[DFT-r2SCAN] HfTi3Si4 [Pm], -2% biaxial strain in the (001) plane: distance from Ti to its farthest first-shell neighbor = 2.840 Å, strain along the (001) plane normal = 1.779 %
[PBE+D3(BJ)] TiMo₂ReS₈ [Imm2], uniaxial strain ε = +0.5% along [100]: distance from Ti to its farthest first-shell neighbor = 2.432 Å, mean ε_trans = -0.092 %
[DFT-PBEsol] TiTa [Cmmm], under biaxial strain of +3% in the (001) plane: distance from Ti to its farthest first-shell neighbor = 2.891 Å, strain along the (001) plane normal = -3.834 %
[DFT-r2SCAN] TiNbMo₂ [Imm2]: distance from Ti to its farthest first-shell neighbor = 3.188 Å
[DFT-PBEsol] TiO2-II [Pbcn], -0.5% uniaxial strain along [001]: distance from Ti to its farthest first-shell neighbor = 2.089 Å, mean ε_trans = 0.169 %
[DFT-PBEsol] ordered SrHf₀.₅Ti₀.₅O₃ [Pmm2], under biaxial strain of -2.4% in the (001) plane: distance from Ti to its farthest first-shell neighbor = 2.353 Å, strain along the (001) plane normal = 2.820 %
[DFT-PBE] Sn2ZrTiO6 [Pmm2], +1% uniaxial strain along [001]: distance from Ti to its farthest first-shell neighbor = 1.716 Å, mean ε_trans = -0.219 %
[PBE+D3(BJ)] ordered Hf₀.₅Ti₀.₅I₄ [P2], uniaxial strain ε = -0.5% along [100]: distance from Ti to its farthest first-shell neighbor = 2.951 Å, mean ε_trans = 0.113 %
[DFT-PBE] TiVO₄ [Cmmm], uniaxial strain ε = -2% along [010]: distance from Ti to its farthest first-shell neighbor = 1.979 Å, mean ε_trans = 0.274 %
[DFT-PBE] Nb₃TiO₈ [Cmmm], uniaxial strain ε = -4.5% along [010]: distance from Ti to its farthest first-shell neighbor = 2.051 Å, mean ε_trans = 1.264 %
[DFT-r2SCAN] ordered Zr₀.₅Ti₀.₅O₂ [P2₁/m], at a pressure of 9 GPa: distance from Ti to its farthest first-shell neighbor = 2.017 Å, (V − V_0)/V_0 = -9.685 %
[DFT-PBEsol] BaPbTi₂O₆ [Amm2]: distance from Ti to its farthest first-shell neighbor = 2.158 Å
[DFT-PBEsol] BaTiO3 [Amm2], +1% uniaxial strain along [010]: distance from Ti to its farthest first-shell neighbor = 2.195 Å, mean ε_trans = -0.116 %
[DFT-PBEsol] Ti₂SiO₆ [C2], uniaxial strain ε = -1% along [001]: distance from Ti to its farthest first-shell neighbor = 1.815 Å
[PBE+D3(BJ)] TiSn₂Se₆ [C2/m], uniaxial strain ε = -0.5% along [010]: distance from Ti to its farthest first-shell neighbor = 2.587 Å, mean ε_trans = 0.170 %
[DFT-PBEsol] C54 TiSi2 [Fddd]: distance from Ti to its farthest first-shell neighbor = 2.754 Å
[DFT-PBE] Zr3Ti4N7 [Immm], -2% biaxial strain in the (100) plane: distance from Ti to its farthest first-shell neighbor = 2.205 Å, strain along the (100) plane normal = 1.294 %
[DFT-PBE] ordered Hf₀.₁₂₅Zr₀.₅Ti₀.₃₇₅Si [Pm], under biaxial strain of +0.75% in the (001) plane: distance from Ti to its farthest first-shell neighbor = 2.824 Å, strain along the (001) plane normal = -0.393 %
[DFT-PBEsol] TaWTi₂Si₄ [Pmm2], under biaxial strain of -1% in the (100) plane: distance from Ti to its farthest first-shell neighbor = 3.041 Å, strain along the (100) plane normal = 1.207 %
[DFT-PBE] TiTaMo₄ [Amm2], uniaxial strain ε = +1.6% along [001]: distance from Ti to its farthest first-shell neighbor = 3.220 Å, mean ε_trans = -0.516 %
[DFT-r2SCAN] Ti₄CN₃ [Cmmm], under biaxial strain of +1% in the (001) plane: distance from Ti to its farthest first-shell neighbor = 2.182 Å, strain along the (001) plane normal = -0.529 %
[DFT-PBEsol] TiTaRe₂ [Pmmm], under biaxial strain of +2% in the (010) plane: distance from Ti to its farthest first-shell neighbor = 2.795 Å, strain along the (010) plane normal = -1.756 %
[DFT-PBE] SrPbTi2O6 [Pmm2], at 12 GPa: distance from Ti to its farthest first-shell neighbor = 1.955 Å, (V − V_0)/V_0 = -15.95 %
[DFT-PBE] CaTi₂O₄ [Cmcm], uniaxial strain ε = +1.6% along [010]: distance from Ti to its farthest first-shell neighbor = 2.130 Å, mean ε_trans = -0.482 %
[DFT-PBEsol] ZrTaTi₂Si₄ [Cmmm], uniaxial strain ε = +0.5% along [100]: distance from Ti to its farthest first-shell neighbor = 2.914 Å, mean ε_trans = -0.159 %
[DFT-PBEsol] TiHfCN [Cm], uniaxial strain ε = -1.5% along [010]: distance from Ti to its farthest first-shell neighbor = 2.262 Å, mean ε_trans = 0.329 %
[DFT-PBEsol] PbTiO₂S [Pmm2], at a pressure of 9 GPa: distance from Ti to its farthest first-shell neighbor = 1.924 Å, (V − V_0)/V_0 = -10.00 %
[DFT-PBEsol] Sr₃Zr₂TiO₉ [Cmmm], +0.75% shear, axes [010] and [100]: distance from Ti to its farthest first-shell neighbor = 2.023 Å
[rev-vdW-DF2] TiMoTe₄ [C2/m], uniaxial strain ε = +2% along [010]: distance from Ti to its farthest first-shell neighbor = 2.782 Å, mean ε_trans = -0.495 %
[DFT-PBE] TiSe₂O₆ [P2₁/c], under biaxial strain of -1.5% in the (100) plane: distance from Ti to its farthest first-shell neighbor = 1.988 Å, strain along the (100) plane normal = 0.735 %
[DFT-PBEsol] ordered Hf₀.₅Ti₀.₅Si [Pmc2₁]: distance from Ti to its farthest first-shell neighbor = 2.792 Å
[DFT-PBE] CaPbTi₂O₅S [Amm2], at a pressure of 2.5 GPa: distance from Ti to its farthest first-shell neighbor = 1.941 Å, (V − V_0)/V_0 = -2.876 %